First-principles data

TaSi [No. 62] by TPSS -> DOS near E_F (about ±0.2 eV) 0.514 states/eV per atom
Rh4Nb4SbP3 [No. 215] by GGA-PBEsol (remark: without LO-TO splitting) -> highest phonon wavenumber at q = 0 (without LO–TO splitting) 293 cm-1